r2SCAN+rVV10 run on rhombohedral FeAlO₃ (space group R32), Mn replacing Fe, substitution level 1/8 finished: net magnetic moment of the simulation cell (spin only) = 1 μB, largest atomic spin magnetic moment = 3.781 μB
r2SCAN+rVV10 run on orthorhombic HfGeTe₄ (space group Cmc2₁), neutral Ge monovacancy, 36-atom host supercell (remark: doubtful: the moment doesn't fit the electron count, so bands are partly filled on this k-mesh) finished: net magnetic moment of the simulation cell (spin only) = 1 μB, largest atomic spin magnetic moment = 0.261 μB